Calculated properties

Crystal  Space group  Case  Theory  E_surf [J m-2]
Ba₂Pt₈Rb  Cm, #8  (111) face  DFT-r2SCAN  1.1